We ran HSEsol on a sheet of ZrTiSnS6 and found that its CBM depth below vacuum is 5.79 eV. We ran DFT (PBEsol) on a (010)-oriented InGaP2 surface (Cm) (8.0 Å film) and found that its CBM depth below vacuum is 4.10 eV.